At the MACE-MPA-0 (machine-learned potential) level, monoclinic Ga4Al6P5Sb5 (No. 8) shows a bulk modulus of 64 GPa.

According to HSE06 hybrid DFT, the (10-10) surface plane of hexagonal CaCuIn (No. 189) (d_slab = 19.1 Å) has a calculated band gap of 0.00 eV.